DFT results

## monoclinic NO2I (space group P21/m)
r2SCAN+D4 results
calculated VBM–CBM gap: 2.0 eV